DFT results

Crystal; Space group; System; Theory; Remark; Result
BaLa3; -; (11-20) film, about 11 Å thick; HSE12s; -; DOS near EF (about ±0.2 eV) 1.434 states/eV per atom
Ca1 Pd2 Sn1; -; (001) film, around 11 Å in thickness, indices relative to the ordered structure's axes, outermost Ca exchanged for Sr; N12; -; DOS near EF (about ±0.2 eV) 0.398 states/eV per atom
La5NiTe2; Pbam; (100) surface, 8.1 Å film; HISS; -; DOS near EF (about ±0.2 eV) 1.053 states/eV per atom
monoclinic Ga1 P1 Sb1 Sr2 (100); P21/m, No. 11; 13.9 Å thick film; r2SCAN+SOC; -; DOS near EF (about ±0.2 eV) 0.355 states/eV per atom
monoclinic Al3 Cu1 Y2 (010); Cm, No. 8; 8.9 Å thick film; DFT (PBEsol); doubtful; DOS near EF (about ±0.2 eV) 0.745 states/eV per atom
Pd2 Si2 Sr1; -; (100) film, approx. thickness 8 Å, Zn instead of the outermost Pd; DFT (r2SCAN); -; DOS near EF (about ±0.2 eV) 0.348 states/eV per atom
W2SeTe3; Pm; sheet, 4 layers; r2SCAN+rVV10; -; DOS near EF (about ±0.2 eV) 0.170 states/eV per atom
tetragonal Fe1 Ir2 Pt1; I-4m2, No. 119; -; BLYP; -; "DOS near EF (about ±0.2 eV) 0.993 states/eV per atom; average Fermi velocity 3.168 10⁵ m/s; spin polarization around the Fermi energy -14.96 %; maximum spin magnetic moment on a single atom 2.858 Bohr magnetons"
monoclinic Cu3 Ni1 Pt2 (100); C2/m, No. 12; 11.7 Å thick film; GAM; doubtful: the average over energy may be far from the value at the Fermi level itself, and can even change the other way; DOS near EF (about ±0.2 eV) 0.667 states/eV per atom
rhombohedral Au1 In1 Pd2 Sc4; R-3m, No. 166; -; WC; -; DOS near EF (about ±0.2 eV) 0.763 states/eV per atom
tetragonal Al2 La3 Mg1 (110); P4/mmm, No. 123; 5.3 Å thick film; DFT (PBEsol); -; DOS near EF (about ±0.2 eV) 1.230 states/eV per atom
Ge2 La1 Mg1 Pd2; -; (10-10) film, around 8 Å in thickness, indices relative to the ordered structure's axes, outermost Pd exchanged for Ni; DFT (PBEsol); -; DOS near EF (about ±0.2 eV) 0.549 states/eV per atom
CaNi2SiAs; I4mm; (100) surface, 7.9 Å film; DFT (PBEsol); -; DOS near EF (about ±0.2 eV) 0.581 states/eV per atom
tetragonal Rh5 Sc4 Zr1 (110); P4/mmm, No. 123; 9.0 Å thick film; vdW-DF; -; DOS near EF (about ±0.2 eV) 0.644 states/eV per atom
monoclinic Hg2 O1 Rb4 (010); C2/m, No. 12; 10.6 Å thick film; DFT-LDA; -; DOS near EF (about ±0.2 eV) 0.545 states/eV per atom
Cu1 In2 Pd8; -; (100) film, ≈13-Å-thick layer, indices in the ordered crystal's lattice basis; DFT (PBEsol); -; DOS near EF (about ±0.2 eV) 0.597 states/eV per atom